Computed values

WSi2 in contact with InGaAs2 (001) | DFT-r2SCAN | interface energy: 1.88 J/m^2